Simulation summary

- fluorinated α-Al2O3(0001), with 10.2 F per nm², reaction Al(NH3)* + 3 F* → Al vacancy + AlF3(NH3)(g) at a top Al atom (originally bonded to 3 F and 3 O), in a rebuilt form of the surface, 1.37 nm² cell: ωB97M-V//r2SCAN+rVV10 (remark: not checked against measurements; a state may be metastable; the starting site has a lower form; the surface has many rebuilt forms, and lower ones may exist) etch product desorption energy 5.02 eV
- HfF4 in the amorphous phase, reaction Hf(HCOO)2* + 2 F* → Hf vacancy + HfF2(HCOO)2(g) at a top Hf atom (originally bonded to 6 F), lateral cell area of 1.39 nm²: ωB97M-V//r2SCAN+rVV10 (remark: not checked against measurements; one site of one small amorphous model) etch product desorption energy 3.80 eV
- chlorinated m-HfO2(-111) with 9.2 Cl/nm², reaction Hf(acac)3* + Cl* → Hf vacancy + HfCl(acac)3(g) at a top Hf atom (originally bonded to 4 O and 3 Cl), lateral cell area of 1.31 nm²: HSE06-D3(BJ)//r2SCAN+rVV10 (remark: not checked against measurements; a state may be metastable; crowded by its periodic images; includes the strain of a crowded layer; may include a rearrangement of the surface) etch product desorption energy 2.28 eV
- NiCl2(10-14), reaction Ni(PF3)2* + 2 Cl* → Ni vacancy + NiCl2(PF3)2(g) at a top Ni atom (originally bonded to 5 Cl), 1.44 nm² cell: RPBE//r2SCAN+rVV10 (remark: not checked against measurements; another spin state is close in energy) etch product desorption energy -0.58 eV